Calculated properties

## ZrB2 (P6/mmm), interstitial C, most stable site, C next to 2 B, C taken from CH4 with release of H2
PBEsol on rescaled r2SCAN geometries results
remark: not checked against measurements
E_sol (no ZPE): 5.86 eV
solution energy including r2SCAN zero-point energy: 5.36 eV

## VN (P-6m2), substitutional Pt on the vanadium site (Pt(V))
RPBE on r2SCAN geometries results
remark: not checked against measurements
defect formation energy of dissolved Pt, chemical potentials fixed by bulk Pt and bulk V: 5.84 eV

## RhSi (Pnma), Zr on Si's site, rich limits set by the pure elements or spontaneous vacancies, ignoring other compounds
r²SCAN results
remark: not checked against measurements
defect formation energy of dissolved Zr, Rh-rich chemical potentials, bulk Zr reference: -0.23 eV
defect formation energy of dissolved Zr, Si-rich chemical potentials, bulk Zr reference: 1.47 eV

## RuTi (Pm-3m), substitutional Li on the Ti site (Li(Ti))
r²SCAN results
remark: not checked against measurements; may not be converged with the cell's size
defect formation energy of dissolved Li, chemical potentials fixed by bulk Li and bulk Ti: 1.71 eV